Computed values

At the r2SCAN+rVV10 level, a freestanding (001)-oriented tetragonal Hf₀.₅Zr₀.₅O₂ (P42/nmc) thin film with a thickness of 6 cation layers (indices based on a 3.6 × 3.6 × 5.2 Å unit cell, layered Hf/Zr ordering, 4 adsorbed H₂O per face, 26 Å² surface cell) (remark: not checked against measurements; it may have no barrier to the lower form; some molecules are loosely bound and turn easily; sensitive to the arrangement of H; only metastable) shows a mean bond length of O bound to 2 cations (at the face with the higher vacuum level) of 2.02 Å, a mean Bader charge of O bound to 2 cations (at the face with the higher vacuum level) of -1.27 e, a mean bond length of O bound to 4 cations (at the face with the higher vacuum level) of 2.22 Å, a mean Bader charge of O bound to 4 cations (at the face with the higher vacuum level) of -1.33 e, a mean bond length of OH bound to 2 cations (at the face with the higher vacuum level) of 2.24 Å and a mean Bader charge of OH bound to 2 cations (at the face with the higher vacuum level) of -0.70 e.
According to BEEF-vdW on rev-vdW-DF2 geometries, an ordered monolayer of the carboxylic acid C7H6O2 (R-COOH → RCOO* + ½ H2, R = phenyl) on clean Re(0001) single-crystal surface (3.81 molecules/nm², 2 per cell) (remark: not checked against measurements; a ring has leant over, and binds through its carbons) has a reaction energy per molecule (from the uncoated surface and the gas, negative if favourable) of -1.16 eV.
According to harmonic transition-state theory on optB88-vdW//rev-vdW-DF2, *RuH(PF₃)₂ → *Ru(PF₃)₂ + *H on the Al/Ru-terminated RuAl(110) facet (remark: the same calculation in rev-vdW-DF2 missed its lab check on barriers; the saddle has no imaginary mode on a rigid slab) has a log10 of the forward rate constant in s⁻¹ (200 °C) of 12.4, a log10 of the forward rate constant in s⁻¹ (300 °C) of 12.5 and a log10 of the forward rate constant in s⁻¹ (400 °C) of 12.5.
At the ωB97M-V//ωB97X-D3(BJ) level, the reactant complex of the gas-phase protolysis TaH2Cp2I + HI → TaHCp2I2 + H2 (singlet) (remark: not checked against measurements) shows an enthalpy at 298 K relative to the separated reactants of -26.6 kJ/mol.